We ran r2SCAN with spin–orbit coupling on GaIF [P-1] and found that its valence-band spin-splitting energy is 0.00 meV, its spin-splitting coefficient α_VB is 0.00 eV Å, its conduction-band spin splitting is 0.00 meV and its conduction-band spin-splitting coefficient α is 0.00 eV Å. When RbSbS2O8 [R32] is calculated with r2SCAN with spin–orbit coupling, the valence-band spin-splitting energy is 6 meV, the conduction-band spin splitting is 17 meV and the conduction-band spin-splitting coefficient α is 0.10 eV Å. When ScSeO4H [P-1] is calculated with r2SCAN with spin–orbit coupling, the valence-band spin-splitting energy is 0.00 meV, the spin-splitting coefficient α_VB is 0.00 eV Å, the conduction-band spin splitting is 0.00 meV and the conduction-band spin-splitting coefficient α is 0.00 eV Å. We ran r2SCAN with spin–orbit coupling on ZnNa2B6O11 [C2/c] and found that its valence-band spin-splitting energy is 0.00 meV, its spin-splitting coefficient α_VB is 0.00 eV Å, its conduction-band spin splitting is 0.00 meV and its conduction-band spin-splitting coefficient α is 0.00 eV Å. We ran r2SCAN with spin–orbit coupling on C4H4CuN3O3 [Pnma] and found that its valence-band spin-splitting energy is 0.00 meV, its spin-splitting coefficient α_VB is 0.00 eV Å, its conduction-band spin splitting is 0.00 meV and its conduction-band spin-splitting coefficient α is 0.00 eV Å. When YK3Sb2Te6 [C2/m] is calculated with r2SCAN with spin–orbit coupling, the valence-band spin-splitting energy is 0.00 meV, the spin-splitting coefficient α_VB is 0.00 eV Å, the conduction-band spin splitting is 0.00 meV and the conduction-band spin-splitting coefficient α is 0.00 eV Å. When Bi2SnS4 [Pnma] is calculated with r2SCAN with spin–orbit coupling, the valence-band spin-splitting energy is 0.00 meV, the spin-splitting coefficient α_VB is 0.00 eV Å, the conduction-band spin splitting is 0.00 meV and the conduction-band spin-splitting coefficient α is 0.00 eV Å. We ran r2SCAN with spin–orbit coupling on NaBaNiH3 [P63/mmc] and found that its valence-band spin-splitting energy is 0.00 meV, its spin-splitting coefficient α_VB is 0.00 eV Å, its conduction-band spin splitting is 0.00 meV and its conduction-band spin-splitting coefficient α is 0.00 eV Å. We ran r2SCAN with spin–orbit coupling on C18H12BeN2O2S2 [Aea2] and found that its valence-band spin-splitting energy is 0.00 meV and its conduction-band spin splitting is 0.00 meV. When Hg2RbFr2F7 [I4/mmm] is calculated with r2SCAN with spin–orbit coupling, the valence-band spin-splitting energy is 0.00 meV, the spin-splitting coefficient α_VB is 0.00 eV Å, the conduction-band spin splitting is 0.00 meV and the conduction-band spin-splitting coefficient α is 0.00 eV Å. We ran r2SCAN with spin–orbit coupling on Ir2TaYSb2 [Pmn21] and found that its valence-band spin-splitting energy is 9 meV, its spin-splitting coefficient α_VB is 0.15 eV Å, its conduction-band spin splitting is 170 meV and its conduction-band spin-splitting coefficient α is 1.2 eV Å. When HfZr2Pt4Sb4 [I-42m] is calculated with r2SCAN with spin–orbit coupling, the valence-band spin-splitting energy is 0.00 meV, the spin-splitting coefficient α_VB is 0.08 eV Å, the conduction-band spin splitting is 0.00 meV and the conduction-band spin-splitting coefficient α is 0.06 eV Å. When Ag2K3CsAs2 [Pm] is calculated with r2SCAN with spin–orbit coupling, the valence-band spin-splitting energy is 10 meV, the conduction-band spin splitting is 0.00 meV and the conduction-band spin-splitting coefficient α is 0.16 eV Å. When CsZr2(AsO4)3 [R-3c] is calculated with r2SCAN with spin–orbit coupling, the valence-band spin-splitting energy is 0.00 meV, the spin-splitting coefficient α_VB is 0.00 eV Å, the conduction-band spin splitting is 0.00 meV and the conduction-band spin-splitting coefficient α is 0.00 eV Å. We ran r2SCAN with spin–orbit coupling on C12H11NO2S2 [P-1] and found that its valence-band spin-splitting energy is 0.00 meV, its spin-splitting coefficient α_VB is 0.00 eV Å, its conduction-band spin splitting is 0.00 meV and its conduction-band spin-splitting coefficient α is 0.00 eV Å. When ordered CaBr1.5Cl0.5 [P-3m1] is calculated with r2SCAN with spin–orbit coupling, the valence-band spin-splitting energy is 0.00 meV, the spin-splitting coefficient α_VB is 0.00 eV Å, the conduction-band spin splitting is 0.00 meV and the conduction-band spin-splitting coefficient α is 0.00 eV Å.